DFT results

Calculations on an O atom (bonded to 2 In and 2 Zn; 2.80 Å from the defect) at an O vacancy holding two H (charge +2; as one H on metal and a hydroxyl; the missing O was bonded to 2 In, 1 Ga and 1 Zn; nearest metals Ga at 1.9 Å, Zn at 2.1 Å, In at 2.3 Å, In at 2.5 Å and Zn at 3.3 Å) in melt-quenched amorphous InGaZnO4 (quench rate 3 K/ps) with HSE06 on r2SCAN geometries (remark: such values missed their lab check; a learned potential made the glass) yield a nuclear quadrupole coupling constant C_Q of ¹⁷O of -1.99 MHz.